1. V3C (vanadium carbide) (No. 59), (100) facet, film thickness 10.4 Å: HSE06 density of states within about 0.2 eV of the Fermi level 0.609 states/eV per atom
2. Ca2RhZn3, (10-10) film, about 9 Å thick (on the ordered crystal's own axes): PBEsol lattice constant a 5.329 Å, lattice constant b 8.879 Å, mean distance to the nearest neighbour 2.730 Å, height between the outermost atoms 7.865 Å
3. Sr2ScBiO6 (strontium scandium bismuth oxide) (No. 14), (010) facet, film thickness 8.7 Å: PBEsol electron affinity 4.89 eV
4. Hf2Ti2Al3 (Cmmm), Zr substituting for Hf, 1 in 8: r2SCAN substitution energy -0.04 eV
5. intermetallic SrNiCu2(11-20) surface (No. 160), film thickness 10.3 Å: AM05 density of states within about 0.2 eV of the Fermi level 0.494 states/eV per atom
6. MgTe (magnesium telluride) (No. 160), Se(Te) center (site 1 of 3), 1 of 21 replaced: PET-OMat-S+D3(BJ) (machine-learned potential) substitution energy -0.76 eV
7. ThRhSb (F-43m), (110) surface, 9.4 Å film: HSEsol calculated band gap 0.73 eV
8. ordered Mg0.5Cd0.5Te(010) surface (No. 12), film thickness 4.2 Å: LDA calculated smallest direct gap 1.109 eV
9. La2Pt3As (lanthanum platinum arsenide) (No. 69), P(As) center, 1 of 6 replaced: HSE06 substitution energy -0.33 eV
10. CaLaPd4Ge2 (calcium lanthanum palladium germanide) (No. 187), Al(Ge) center, 1 of 8 replaced: HSE06 density of states within about 0.4 eV of the Fermi level 0.456 states/eV per atom
11. D019 Ti3Sn (P63/mmc): HISS density of states within about 0.4 eV of the Fermi level 0.734 states/eV per atom
12. Y3VO6 (yttrium vanadium oxide) (No. 148), Cl(O) center (site 2 of 2), 1 of 24 replaced: B1WC (remark: doubtful) calculated widest gap near the Fermi level 1.227 eV